DFT results

According to HSE06@PBE, a (112̄0)-oriented Cd₂PI surface (space group P3m1) (4.3 Å film) has an electron affinity of 3.1 eV. At the DFT-PBEsol level, V_In× (site 1 of 3) in ordered In₁.₅Ga₀.₅O₃ (space group R3) (40-atom cell) shows a net spin moment of the cell of 2.999 μB and a largest spin moment on one atom of 0.375 μB. According to DFT (LDA), rock-salt YN (space group Fm-3m) has a theoretical band gap of 0.0 eV. In the lab, it shows a band gap of 1.5 eV. At the DFT-PBE level, Ti_Ge× (next to 4 Hf, 2 Si and 3 Ti) in HfTiSiGe (space group P1) (32-atom cell) shows a density of states within about 0.4 eV of the Fermi level of 0.492 states/eV per atom. According to HSE06@PBE, the (010) surface of YAl3N4 (space group Cm) (4.9 Å film) has an electron affinity of 2.5 eV. According to DFT-PBE, a (112̄0)-oriented ordered Mg₀.₅Hg₀.₅O surface (space group P3m1) (10.1 Å film) has an ionization potential of 6.0 eV. According to DFT-PBEsol, PdNiSi4 (space group R-3m) has a volume of 14 Å³/atom. According to DFT-PBE, a (1 0 0)-oriented InGa₂Al₂Sb₅ surface (space group Imm2) (4.5 Å film) has a mean distance to the nearest neighbour of 2.661 Å, a distance between the film's outermost nuclei of 3.006 Å and a shortest distance between two atoms of 2.637 Å.